DFT results

r2SCAN+U predicts that triclinic FeZrF₆ in P1̄ has a shear modulus of 14 GPa and a Young's modulus of 27 GPa. derived from DFT (r2SCAN) gives monoclinic CsTaS₄ in P2₁ a band gap of the r2SCAN run from which G0W0 starts of 1.13 eV. r2SCAN+rVV10 gives triclinic In₂SnS₅ in P1̄ a density of 4.55 g/cm³ and a cohesive energy of 3.66 eV/atom. HSE06 predicts that monoclinic MnFeF₅ in P2₁/c has a formation energy of -2.77 eV per atom. r²SCAN gives orthorhombic NbMnCo in Imma a volume of 13.3 Å³ per atom. r²SCAN gives cubic Cu₁₃CrGe₃S₁₆ in P4̄3n a shear modulus of 36 GPa and a Young's modulus of 95 GPa. r2SCAN+U predicts that monoclinic V₂MoO₅ in Cc (remark: the magnetic order is undecided) has a largest atomic moment of 1.46 μB, a magnetisation of 0.27 T and a lead of parallel spins over the best other order of -7 meV per magnetic atom. r2SCAN+rVV10 predicts that Ti2VSiP5 in P3m1 has a net magnetic moment of 0.00 μB per atom. r²SCAN gives tetragonal CaBeO₂(110) in I4̄2d a surface energy of 0.64 J/m². r²SCAN predicts that hexagonal MgRu₅ in P6̄m2 has a density of 10.46 g/cm³, an energy above competing phases of 100 meV/atom, a cohesive energy of 5.47 eV/atom and a states at Fermi level of 0.77 per eV per atom. r²SCAN gives trigonal Mn₃ReO₈ in P3̄m1 a bulk modulus of 133 GPa. r2SCAN+rVV10 predicts that BiAuHfTe4 in P-3m1 has a density of 8.32 g/cm³, an energy above competing phases of 116 meV/atom, a cohesive energy of 3.71 eV/atom and a states at Fermi level of 0.23 per eV per atom. r²SCAN predicts that tetragonal Ta₃Be₁₂C₁₀ in P4/mmm has a net magnetic moment of 0.00 μB per atom. r2SCAN+rVV10 predicts that monoclinic Bi₄TeS₅ in P2₁/m has a volume of 26.7 Å³ per atom. r²SCAN predicts that tetragonal K₅Ag₈TbF₃₂(111) in P422 (remark: may be polar) has a surface energy of 0.38 J/m². r²SCAN gives Ca3Hf2O7 in Cmc21 a bulk modulus of 150 GPa. r2SCAN+U predicts that orthorhombic Ga₃VO₆ in F222 has a formation energy of -2.25 eV per atom. r²SCAN predicts that orthorhombic CrMn₄C₃ in Cmcm has a formation energy of 0.01 eV per atom. r²SCAN predicts that the (101) surface of ZrMnGe in Pnma has a surface energy of 2.01 J/m². r2SCAN+U+rVV10 predicts that CuFe2GeC2O4F12 in C2/c has a shear modulus of 27 GPa and a Young's modulus of 69 GPa. r2SCANh predicts that monoclinic BaSr₄Lu₂Bi₄O₁₈ in P2₁ has a computed least direct gap of 1.44 eV, a density of 7.59 g/cm³ and an energy above competing phases of 56 meV/atom. r2SCAN+rVV10 predicts that HfSiF8 in P21 has a computed least direct gap of 7.27 eV. HSE06+D3 predicts that trigonal MnGeTeO₆ in P321 has a volume of 10.6 Å³ per atom. r²SCAN gives orthorhombic Sc₂Ir₂B in Imma a formation energy of -0.90 eV per atom.